Simulation summary

GGA-PBE gives PbMgF4 (Pmn21) (remark: doubtful) a hole effective mass (harmonic mean over directions) of 2.916 m0.

GGA-PBE predicts that Pt2GeSi (Pmc21) (+2% biaxial strain in the (001) plane) has a DOS near E_F (about ±0.2 eV) of 0.281 states/eV per atom, a strain energy of 8.732 meV/atom and an average in-plane stress (tensile positive) of 4.101 GPa.

GGA-PBEsol predicts that ScHg3C (Pm-3m) has a DOS near E_F (about ±0.2 eV) of 0.514 states/eV per atom, a VRH shear modulus G of 18.05 GPa, a Hill-averaged Young's modulus of 50.58 GPa, a single-crystal elastic constant C12 of 61.90 GPa and a single-crystal elastic constant C44 of 11.10 GPa.

GGA-PBE predicts that orthorhombic Ho₃Co₃Hg (Cmcm, no. 63) has an a of 4.242 Å, a b of 9.877 Å and a c lattice constant of 13.03 Å.